Computed values

r²SCAN with HSE06 band edges predicts that a vacant Ca site in dolomite calcium magnesium dicarbonate has a zero-phonon line energy E_ZPL for capture of an electron by the defect with charge -1 of 4.45 eV, a Franck–Condon shift for electron capture at charge -1 of 1.41 eV, an average phonon energy ⟨ħω⟩ for electron trapping at a defect of charge -1 of 102 meV, a lower-bound estimate of the Huang–Rhys parameter S for electron trapping in charge state -1 of 13.9, a classical ΔE_b for nonradiative electron capture at charge -1 of 1.63 eV and an emission peak energy for radiative electron capture in charge state -1 of 3.03 eV. r²SCAN with HSE06 band edges predicts that a vacant Nb site in potassium niobium sulfide (KNbS2) (P6_3/mmc) (remark: further charges may be stable) has a zero-phonon line energy E_ZPL for capture of a hole by the defect with charge -2 of 0.91 eV, a relaxation energy for hole capture in charge state -2 of 0.08 eV, an E_em (radiative h⁺ capture, initial charge -2) of 0.84 eV and an emission bandwidth at 300 K for hole capture by a center of charge -2 of 0.15 eV. r²SCAN+rVV10 with HSE06 band edges gives a native Si interstitial in Ge2SiS4 (P2_1/c) (remark: further charges may be stable) a zero-phonon line energy E_ZPL for capture of a hole by the defect with charge -2 of 1.66 eV, a relaxation energy for hole capture in charge state -2 of 0.37 eV, a mean phonon energy E_ph for capture of a hole by the -2 charge state of 23 meV, a Huang–Rhys factor S (lower bound, hole capture, q = -2) of 15.8, a classical energy barrier for hole capture by multiphonon emission at charge -2 of 1.13 eV and an E_em (radiative h⁺ capture, initial charge -2) of 1.29 eV. r²SCAN with HSE06 band edges predicts that H in an interstitial position in Na2RbBO3 (Pmmn) has a zero-phonon line energy E_ZPL for capture of a hole by the defect with charge 0 of 2.90 eV, a relaxation energy for hole capture in charge state 0 of 3.06 eV, a mean phonon energy E_ph for capture of a hole by the 0 charge state of 145 meV and a classical energy barrier for hole capture by multiphonon emission at charge 0 of 0.00 eV.